At the DFT (r2SCAN) level, bismuth-I (remark: doubtful) shows a N(E) within ~0.4 eV of E_F of 0.113 states/eV per atom.